First-principles data

Task: estimate the RPBE//rev-vdW-DF2 result for an adlayer of OH on Ir(111) (1.03 nm² cell) (remark: a forced packing, past saturation).
Answer: E_f per adsorbate at 16.5 nm⁻² (average, referenced to H₂O(g) and H₂(g)) 0.74 eV

Q: What does r2SCAN+rVV10 give for polar orthorhombic (Pca21) HfO2 with Ba on 3.12% of the cation sites and compensating vacancies on 1.56% of the O sites ((001) film at +1% biaxial strain, one quasi-random Hf31BaO63 cell, uniform polarization reversal with the polar and spacer layers swapping roles)?
A: The VTS per cation is 34.32 Å^3 and the calculated band gap Eg (at the transition state) is 4.30 eV.

Q: What does ωB97M-V//PBE0-D3(BJ) give for the gas-phase reaction Al(CH3)2Cl → Al(CH2)Cl + CH4 (remark: not checked against measurements)?
A: The heat of reaction, ΔH, at 298 K is 296.4 kJ/mol.

Q: What does ωB97M-V without VV10//ωB97X-D3(BJ) give for gaseous TiBr3 (name: titanium tribromide) (remark: not checked against measurements)?
A: The mean static electronic polarisability is 15.0 Å^3.